Simulation summary

Within HSE06 hybrid DFT, interstitial O near the interface of amorphous Al2O3 on amorphous InGaZn4O7 (2.3 Å into the amorphous Al2O3 from interface 2, bonded to 3 Al at charge 0, bonded to 3 Al at charge -2) (remark: one site in one model; the defect moves or rebonds away from this site; this method missed its lab check) is found to have an isotropic O-17 hyperfine coupling of the atom with the most spin (charge state -1) of -52.4 MHz.
Within HSE06 hybrid DFT, O_i point defect near the interface of a-SiO₂ on a-InGaZnO₄ (2.9 Å into the amorphous InGaZnO4 from interface 2, bonded to 2 O + 1 Zn at charge +2, bonded to 1 In + 1 Si + 2 Zn at charge -2) (remark: one site in one model; its depth differs with its charge; this method missed its lab check) is found to have an isotropic O-17 hyperfine coupling of the atom with the most spin (charge state +1) of -54.2 MHz.
Within HSE06 hybrid DFT, O vacancy with added S near the amorphous Al₂O₃/amorphous InGaZnO₄ interface (depth in a-InGaZnO₄ = 1.5 Å, relative to interface 1) (remark: one site in one model; this method missed its lab check) is found to have an isotropic O-17 hyperfine coupling of the atom with the most spin (charge state +1) of -80.7 MHz.
Within HSE06 hybrid DFT, F_i point defect near the interface of a-HfO₂ on a-InGa₃Zn₂O₈ (in amorphous HfO₂, 0.1 Å from interface 1, coordinated by 1 Hf and 1 Zn in charge state +1 and by 2 Hf and 1 Zn in charge state -1) (remark: one site in one model; this method missed its lab check) is found to have an isotropic O-17 hyperfine coupling of the atom with the most spin (charge state 0) of -56.8 MHz.
H_i point defect near the interface of a-Al₂O₃ on a-InGa₃Zn₂O₈ (4.0 Å inside a-InGa₃Zn₂O₈ from interface 1, coordinated by 1 O (q = +1) or by 1 Ga and 1 Zn (q = -1)) was studied in HSE06 hybrid DFT (remark: one site in one model; this method missed its lab check), where its isotropic O-17 hyperfine coupling of the atom with the most spin (charge state 0) equals -52.2 MHz.
Within HSE06 hybrid DFT, O_i point defect near the interface of a-HfO₂ on a-InGaZn₄O₇ (3.1 Å into the amorphous InGaZn4O7 from interface 1, bonded to 1 Ga + 1 In + 2 Zn at charge 0, bonded to 1 Ga + 1 In + 2 Zn at charge -2) (remark: one site in one model; this method missed its lab check) is found to have an isotropic O-17 hyperfine coupling of the atom with the most spin (charge state -1) of -65.7 MHz.
Within HSE06 hybrid DFT, the oxygen vacancy with 2 adjacent Hf replaced by 2 La near the interface between amorphous HfO₂ and amorphous In₂O₃ (depth in a-HfO₂ = 1.0 Å, relative to interface 1) (remark: one site in one model; this method missed its lab check) is found to have an isotropic O-17 hyperfine coupling of the atom with the most spin (charge state +1) of -71.5 MHz.